Simulation summary

HSE run on Ti6Ga2Se [Fm-3m] finished: cell volume per atom = 18 Å3/atom
r²SCAN run on eta2-AlCu [C2/m], Bi substituting for Al (next to 5 Al and 6 Cu), 1 in 15 finished: cell parameter a = 12.14 Å, b lattice parameter = 4.107 Å, cell length c = 6.974 Å, average distance from the impurity site to the 11 nearest atoms = 2.885 Å, volumetric strain based on volume per atom = 3.595 %
GGA-PBEsol run on Co3Zn [R-3m], (10-10) surface, 5.1 Å film finished: electron work function = 4.6 eV
GGA-PBEsol run on Mg₃LuSc₂N₃O₃ [No. 12] (remark: doubtful) finished: static dielectric constant κ = 37
optB88-vdW run on Ca-Y-Pt compound CaYPt₂ [No. 38], (110) slab, 10.0 Å film (remark: doubtful: it includes the strain energy of another functional's geometry) finished: E_surf = 1.1 J m⁻²
r²SCAN run on CsGeSbBr₆ [No. 149] finished: ΔHf = -1.1 eV per atom
HSE run on Pd-Ni-Sn compound PdNiSn [No. 11], (001) slab, 12.4 Å film finished: electronic density of states near the Fermi level (within about 0.2 eV) = 0.298 states/eV per atom
r²SCAN run on Pt-Cu compound Pt₂Cu₃ [No. 6], neutral Pt_{Cu} center (site 1 of 6), 30-atom cell, Cu-rich finished: E_form = 0.2 eV
TM run on As₂SSe₂ [No. 166], two-dimensional crystal, 2 layers finished: conduction band minimum below the vacuum level = 4.4 eV
HSE run on rubidium sodium magnesium phosphide (RbNaMg₂P₂) [No. 99], As_{P} center (site 2 of 2), 12.5% As finished: cell parameter a = 4.385 Å, cell length c = 7.930 Å, average distance from the impurity site to the 4 nearest atoms = 2.668 Å, volumetric strain based on volume per atom = 0.687 %
HSE run on sodium lithium zinc selenide (NaLiZnSe₂) [No. 12] finished: cell volume per atom = 22 Å3/atom
r²SCAN run on Pb₂CdSe₂Te [No. 164], (112̄0) slab, 8.6 Å film finished: conduction band minimum below the vacuum level = 3.7 eV